At the PBE+D3(BJ) level, Sb substituting for W (next to 3 S and 3 Se) in trigonal WMoSSe<sub>3</sub> [P3m1] (on 1 of 6 sublattice sites) shows a substitutional energy of 4.41 eV.